Calculated properties

## TlAgTe₃ (thallium silver telluride) (C2/c, #15)
r2SCAN results
formation energy: -0.1 eV per atom

## ordered Mg₀.₅Hg₀.₂₅Cd₀.₂₅Se (I4̄2m, #121)
DD-RSH-CAM with spin-orbit coupling results
calculated excess of the least direct gap over the band gap by DD-RSH-CAM: 0.00 eV

## Nd-Fe-Al compound NdFe₂Al (Pmma, #51)
r²SCAN+DMFT at 600 K with a fixed double counting, paramagnetic, with an assumed rate for phonons results
resistivity at 600 K by DMFT: 124 μΩ cm
paramagnet's Seebeck coefficient at 600 K by DMFT: -10 μV/K

## ScCoSi (scandium cobalt silicide) (Pnma, #62), (201) slab
r²SCAN+rVV10 results
work function: 3.9 eV

## Ca-Pt-Ga compound CaPtGa₃ (I4mm, #107)
r2SCAN results
net magnetic moment: 0.0 μB per atom

## BaCd2P2 (P-3m1)
r²SCAN with independent particles and HSE06's gap results
spread of the onset of absorption between polarisations: 0.11 eV
electronic permittivity by independent particles: 9.85

## KPbBP₂O₈ (Cc, #9), (100) slab
r2SCAN results
remark: perhaps lowered by a distortion
surface energy: 0.6 J/m²

## Ca₄Ti₄O₁₁ (calcium titanium oxide) (P1, #1)
r²SCAN+U results
net magnetic moment: 0.0 μB per atom

## BiNiO3 (P-1), (001) surface
r²SCAN+U results
remark: may be polar
surface energy: 0.9 J/m²

## Al₅Sb₃Te₃ (Pmm2, #25)
r2SCAN results
electronic permittivity: 8.43
lowest optical vibration at Γ: 37 cm⁻¹
highest vibration at Γ, with the longitudinal shift: 363 cm⁻¹
mean frequency of the polar vibrations: 116 cm⁻¹

## CuGaI4 (I-4)
r2SCAN results
shear modulus: 7 GPa
Young's modulus: 17 GPa

## Ti₃SnO₈ (titanium tin oxide) (Cmmm, #65)
HSE06 results
calculated band gap: 3.4 eV